{"formula": "Hf3Fe2Ni", "sg": "I4/mmm, #139", "case": "I4/mmm atomic arrangement with 56% mixed pairs", "xc": "PBEsol+DMFT", "largest lasting moment of a d shell in the paramagnet [μB]": 0.262, "largest instantaneous moment of a d shell [μB]": 1.696, "mass enhancement of the quasiparticles": 1.300}
{"formula": "MnPdNi4", "sg": "F-43m", "case": "spins parallel", "xc": "HISS", "remark": "doubtful", "spin polarisation near the Fermi level [%]": -54.69}